Computed values

AmCl<sub>3</sub> in P6<sub>3</sub>/m by hybrid DFT (HSE06) → maximum local spin moment 5.777 μ_B
Mg3BN3 in P63/mmc, Ge substituting for N (4-fold site), 1 in 18 by DFT (r2SCAN) → computed largest energy gap near the Fermi level 0.731 eV, computed occupied-unoccupied gap 0.000 eV